Computed values

Formula  Symmetry  Case  Functional  Remark  Result
YRhC2  Amm2  -1% uniaxial strain along [010]  HSE06  -  electronic density of states near the Fermi level (within about 0.2 eV) 0.119 states/eV per atom; energy difference ΔE with respect to the unstrained lattice 0.854 meV/atom; stress along the uniaxial loading direction (positive for tension) -2.196 GPa
Zr2InAl intermetallic  No. 123  -  LDA  -  softest optical mode frequency at q = 0 (negative if unstable) 104.4 cm⁻¹
Ti2Ni3 intermetallic  No. 12  -  SOGGA  -  ΔH_f -0.38 eV atom⁻¹
GeZr2S3Se3  No. 156  biaxial ε_∥ = +1.5%, (10-10) plane  r2SCAN+rVV10  -  softest optical mode frequency at q = 0 (negative if unstable) 19.60 cm⁻¹
HgB2C8N8  No. 164  biaxial ε_∥ = -3%, (0001) plane  PBEsol+D3  -  theoretical minimum vertical band gap 4.562 eV
Ba4RhAsBrCl  P2/m  +1% uniaxial strain along [010]  r²SCAN  without LO-TO splitting  highest phonon wavenumber at q = 0 (without LO–TO splitting) 151 cm⁻¹
Ti3ZrRu4 intermetallic  No. 47  constrained to the Ti3NbRu4 lattice  PBEsol  -  bulk resistivity at room temperature 5.8 μΩ·cm
GaAl4Sb5  R3m  -  AM05  doubtful: it includes the strain energy of another functional's geometry  ΔH_f -0.09 eV atom⁻¹